Calculations on PdPt3Te4 (Cm) with PBE+D3(BJ) yield a d_min(Pd–first shell) of 2.612 angstrom and a longest center-to-vertex distance in the Pd coordination polyhedron of 2.713 angstrom.

With TPSS, we obtain for Pb₂ZrTiO₆ (I4mm, #107) a computed E_g of 2.3 eV.